* Ba2OTe (space group P4/nmm), La on Ba's site, site 2a at 0.75 0.25 0: r²SCAN+rVV10 with HSE06 band edges (remark: further charges may be stable) transition level ε(0/+) measured from the VBM 2.58 eV
* alpha-Al2O3 (space group R-3c), Re on Al's site: r²SCAN with HSE06 band edges transition level ε(3+/4+) measured from the VBM 0.87 eV, transition level ε(3+/4+) measured down from the CBM 7.23 eV, transition level ε(2+/3+) measured from the VBM 1.44 eV, transition level ε(2+/3+) measured down from the CBM 6.65 eV, transition level ε(+/2+) measured from the VBM 2.23 eV, transition level ε(+/2+) measured down from the CBM 5.87 eV